DFT results

[r2SCAN+rVV10] HgGeMoBr6 [P-1]: heat of formation = -0.63 eV atom⁻¹
[r2SCAN meta-GGA] FeIr3 [P63/mmc]: net magnetic moment μ = 0.00 Bohr magnetons per atom
[r2SCAN linear response] Al2Ca4Cu3Nd4O16 [I4/mmm, tetragonal]: magnon band width W_mag (linear-response method) = 644 meV, Weiss temperature from linear-response exchange parameters = -308 K, spin-wave velocity (linear response) = 192.0 km s⁻¹, Néel temperature in the mean-field approximation (linear response) = 481 K
[GW (G0W0 from HSE06)] B2S3 [Cc, monoclinic], start: HSE06: calculated VBM–CBM gap = 5.24 eV; vs measured: B2S3 (phase not stated): band gap = 3.7 eV
[r2SCAN meta-GGA] Ag2HfO5Si [I4/mmm, tetragonal]: calculated minimum direct band gap = 1.47 eV
[r2SCAN+U] CaCr3O4 [Pm-3n, cubic]: shear modulus = 76 GPa, tensile modulus = 197 GPa
[r2SCAN+rVV10] Ge2MoS7 [P21/m]: D_calc = 3.92 g/cm^3, energy relative to the most stable decomposition products = 170 meV atom⁻¹, E_coh per atom = 3.93 eV atom⁻¹, DOS at the Fermi level = 0.17 per eV per atom
[r2SCAN meta-GGA] BIr2Mn [P-6m2, hexagonal]: max. atomic moment = 3.92 Bohr magnetons, μ_0M_s = 0.00 T, absolute spin polarisation at the Fermi level = 0.00 %, energetic preference for ferromagnetism over the lowest-lying alternative ordering = -175 meV per magnetic atom
[r2SCAN+U+rVV10] CrF7Sn [P2_1/c, monoclinic]: heat of formation = -2.80 eV atom⁻¹
[r2SCAN meta-GGA] Ag2O3Ti [Cmc2_1, orthorhombic]: net magnetic moment μ = 0.00 Bohr magnetons per atom
[r2SCAN+rVV10] Rh2SeSi2 [P-4m2, tetragonal], no spin: heat of formation = -0.53 eV atom⁻¹
[r2SCAN meta-GGA] O4SiSn [Pbcn, orthorhombic]: D_calc = 5.98 g/cm^3, energy relative to the most stable decomposition products = 59 meV atom⁻¹, E_coh per atom = 5.60 eV atom⁻¹
[r2SCAN meta-GGA] HfZn3 [Cmcm, orthorhombic], (041)-oriented surface: γ_surf = 1.65 J m-2
[r2SCAN meta-GGA] Cu2O5Si [P4/nmm, tetragonal]: V/N = 11.0 Å³ per atom
[r2SCAN meta-GGA] AgCu3Ni2Ge2S8 [P2]: energy relative to the most stable decomposition products = 30 meV atom⁻¹, DOS at the Fermi level = 0.10 per eV per atom
[r2SCAN+U, by a search for non-collinear orders] Fe2O3 [Pna2_1, orthorhombic]: total magnetic moment allowing for noncollinear order = 0.53 μB per formula unit
[r2SCAN+rVV10] La2SiN2S2 [P-1]: D_calc = 4.46 g/cm^3, energy relative to the most stable decomposition products = 50 meV atom⁻¹, E_coh per atom = 6.15 eV atom⁻¹
[r2SCAN+U] FeLaNaO6Tc [P2_1/m, monoclinic]: max. atomic moment = 3.93 Bohr magnetons, μ_0M_s = 0.04 T, absolute spin polarisation at the Fermi level = 23 %, energetic preference for ferromagnetism over the lowest-lying alternative ordering = -146 meV per magnetic atom
[r2SCAN+rVV10] Mn2ZnSn [Cmcm]: net magnetic moment μ = 0.00 Bohr magnetons per atom
[r2SCAN+DMFT at 600 K with a fixed double counting] CoGeMn2 [I-4m2, tetragonal], double counting: fixed, kelvin: 600: magnetic-ion contribution to the states at the poorer edge of the DMFT gap (0 if there is no gap or a wide band sets it) = 0.00 %
[r2SCAN meta-GGA] HfN [P6_3/mmc, hexagonal], (10-11)-oriented surface: work function φ = 3.15 eV; vs measured: HfN (Fm-3m): work function = 3.7 eV
[r2SCAN+rVV10] AgAsGa2 [Cmc2_1, orthorhombic]: net magnetic moment μ = 0.00 Bohr magnetons per atom
[r2SCAN+rVV10] Ca2S4Sn [Fd-3m, cubic], (310)-oriented surface: γ_surf = 0.75 J m-2
[r2SCAN+rVV10] Ac2O2Se [I4/mmm, tetragonal]: D_calc = 8.36 g/cm^3, energy relative to the most stable decomposition products = -125 meV atom⁻¹, E_coh per atom = 6.62 eV atom⁻¹
[r2SCAN+U] Al2O4V [I-42d, tetragonal]: incompressibility = 214 GPa
[r2SCAN meta-GGA] Ag3Ge2 [Cmcm]: heat of formation = 0.12 eV atom⁻¹
[r2SCAN+U] beta-O3Rh2, no spin: D_calc = 8.13 g/cm^3; vs measured: O3Rh2 (III, orthorhombic, Pbca): density = 8.19 g/cm³ (X-ray density, metastable at room temperature, X-ray diffraction)
[r2SCAN meta-GGA] AuPd2V [I4/mmm, tetragonal]: shear modulus = 73 GPa, tensile modulus = 191 GPa
[r2SCAN+rVV10] CoCr2CuTe6 [P3m1, trigonal]: V/N = 24.5 Å³ per atom
[r2SCAN meta-GGA] N2Sc2Ti [P2_1/m, monoclinic]: max. atomic moment = 0.32 Bohr magnetons, μ_0M_s = 0.00 T, absolute spin polarisation at the Fermi level = 0.00 %, energetic preference for ferromagnetism over the lowest-lying alternative ordering = -19.8 meV per magnetic atom
[HSE06 hybrid DFT] H6IrLiMg [P-43m, cubic]: calculated minimum direct band gap = 5.05 eV, calculated E_g^SOC = 4.51 eV
[r2SCAN meta-GGA] Mn2O6Rh [P4_2/mnm, tetragonal]: D_calc = 5.96 g/cm^3, energy relative to the most stable decomposition products = 25 meV atom⁻¹, E_coh per atom = 4.85 eV atom⁻¹